First-principles data

With LDA, we obtain for a two-dimensional (2D) nanosheet of CdGeI6 a conduction band minimum below the vacuum level of 5.6 eV.
With r2SCAN+rVV10, we obtain for a sheet of TiSn2S6 a conduction band minimum below the vacuum level of 5.8 eV.
Calculations on a two-dimensional (2D) nanosheet of SnSSe (uniaxial ε = -2.4% along the shortest lattice translation) with PBEsol (remark: doubtful) yield a conduction band minimum below the vacuum level of 5.4 eV.
With RPBE, we obtain for a two-dimensional (2D) nanosheet of ScSbSeTe2 (uniaxial ε = +1% along the shortest lattice translation) (remark: doubtful) a conduction band minimum below the vacuum level of 4.7 eV.
Calculations on a two-dimensional (2D) nanosheet of ordered ReSe1.5S0.5 (both in-plane lattice constants changed by +0.75%) with PBEsol (remark: doubtful) yield a conduction band minimum below the vacuum level of 4.0 eV.
Calculations on a two-dimensional (2D) nanosheet of molybdenum ditelluride (MoTe2) (uniaxial ΔL/L0 = +1.5% along the in-plane direction orthogonal to a shortest lattice vector) with HSE06@PBE yield a conduction band minimum below the vacuum level of 3.3 eV.
Calculations on a two-dimensional (2D) nanosheet of lead chloride (PbCl2) with PBEsol yield a conduction band minimum below the vacuum level of 4.3 eV.
Calculations on a sheet of Bi3SbSe6 (+2% uniaxial strain in its plane, at right angles to a shortest lattice vector, other dimensions held) with rSCAN (remark: doubtful) yield a conduction band minimum below the vacuum level of 5.2 eV.
Calculations on a two-dimensional (2D) nanosheet of SnNBr with PBEsol yield a conduction band minimum below the vacuum level of 5.0 eV.
Calculations on a two-dimensional (2D) nanosheet of WSeTe with LDA yield a conduction band minimum below the vacuum level of 3.9 eV.
With PBEsol, we obtain for a two-dimensional (2D) nanosheet of Sb2SeTe2 (remark: doubtful) a conduction band minimum below the vacuum level of 4.2 eV.
With PBE+D3, we obtain for a two-dimensional (2D) nanosheet of BiSbTe3 (both in-plane lattice constants changed by +1.5%) a conduction band minimum below the vacuum level of 4.7 eV.